Simulation summary

Crystal  Symmetry  System  Functional  Remark  Result
strontium zinc oxide  R-3m, No. 166  -  PBEsol  -  lowest Γ-point phonon frequency excluding acoustic modes (imaginary reported as negative) 117.5 cm⁻¹; average high-frequency dielectric constant 3.461; isotropically averaged refractive index n(λ → ∞) 1.860; ne − no 0.157
Cr3Sn2Se8  C2/m, No. 12  -  LDA  -  average DOS within approximately ±0.4 eV of the Fermi level 0.470 states/eV per atom; spin polarisation in the vicinity of the Fermi level 38.81 %; largest on-site spin moment 2.970 μB
ordered Ge0.75Si0.25  P21/m, No. 11  substitutional arsenic impurity at the germanium site (As_Ge) (site 4 of 6), 1 out of 24  r²SCAN  -  lattice parameter a 6.886 Å; cell length b 3.967 Å; c-axis length 12.96 Å; mean distance between the dopant and its 4 nearest neighbours 2.483 Å; volumetric strain based on volume per atom 0.445 %
BaCaMg  C2/m  Zr substituting for Ca, 1 in 12  r²SCAN  -  lattice parameter a 12.19 Å; cell length b 7.066 Å; c-axis length 7.381 Å; mean distance between the dopant and its 12 nearest neighbours 3.701 Å; volumetric strain based on volume per atom -2.382 %
Co5Fe  Cmmm, No. 65  (010) face, slab thickness = 15.8 Å  r²SCAN  -  average DOS within approximately ±0.2 eV of the Fermi level 0.658 states/eV per atom; largest on-site spin moment 2.933 μB
Al6GaScN8  Pm, No. 6  neutral nitrogen vacancy defect (Vac_N) (site 2 of 8), supercell size: 32 atoms  r²SCAN  -  total magnetic moment per cell 1 μB; largest on-site spin moment 0.125 μB
Rh7In3  C2/m  (100) surface, 13.7 Å film  vdW-DF-cx  -  computed bandgap 0.00 eV
ordered Sr0.5Ca2.5Zn2  P4/mmm, No. 123  -  PET-OMat-S (machine-learned potential)  -  lowest Γ-point phonon frequency excluding acoustic modes (imaginary reported as negative) 36.37 cm⁻¹
Ni2V3  I4/mmm, No. 139  -  BLYP  doubtful: it includes the strain energy of another functional's geometry  ΔEf -0.14 eV/atom
Al5P2As2Sb  Cm, No. 8  (010) face, slab thickness = 4.0 Å  HSE12s  -  computed bandgap 2.56 eV
Pd12Ti3Y  P4/mmm, No. 123  neutral boron interstitial (B_i), supercell size: 32 atoms  r²SCAN  -  average DOS within approximately ±0.4 eV of the Fermi level 0.863 states/eV per atom
Al3Ga4N5P2  Cm, No. 8  substitutional mercury impurity at the gallium site (Hg_Ga) (site 3 of 4), 1 out of 8  ωB97X  doubtful: the cell isn't fully relaxed  computed widest gap in the density of states around EF 1.004 eV; computed E_gap (HOMO-LUMO) 0.000 eV; total magnetic moment per cell 0.000 μB; largest on-site spin moment 0.000 μB